* Li2WO3(TeO3) (R3, #146): r2SCAN, static, by perturbation theory static Kurtz–Perry coefficient dKP 8.44 pm/V, directional maximum of static d_SHG for like polarizations 12.89 pm/V
* dipotassium tetrabromozincate (P2_1, #4): r2SCAN, static, by perturbation theory static Kurtz–Perry coefficient dKP 0.43 pm/V, directional maximum of static d_SHG for like polarizations 0.99 pm/V
* BNT (R3, #146): r2SCAN, static, by perturbation theory static Kurtz–Perry coefficient dKP 17.95 pm/V, directional maximum of static d_SHG for like polarizations 28.34 pm/V
* CsLiTeO3 (R3m, #160): r2SCAN, static, by perturbation theory static Kurtz–Perry coefficient dKP 1.63 pm/V, directional maximum of static d_SHG for like polarizations 2.15 pm/V
* Y2TiSiO7 (Cm, #8): r2SCAN, static, by perturbation theory static Kurtz–Perry coefficient dKP 2.54 pm/V, directional maximum of static d_SHG for like polarizations 3.85 pm/V
* Li3BeTeCl3 (R3m, #160): r2SCAN, static, by perturbation theory static Kurtz–Perry coefficient dKP 4.12 pm/V, directional maximum of static d_SHG for like polarizations 5.30 pm/V
* Pb3Sn(CO3)4 (R3m): r2SCAN, static, by perturbation theory static Kurtz–Perry coefficient dKP 5.79 pm/V, directional maximum of static d_SHG for like polarizations 8.76 pm/V
* cesium trifluorostannate (R3m, #160): r2SCAN, static, by perturbation theory static Kurtz–Perry coefficient dKP 1.01 pm/V, directional maximum of static d_SHG for like polarizations 1.52 pm/V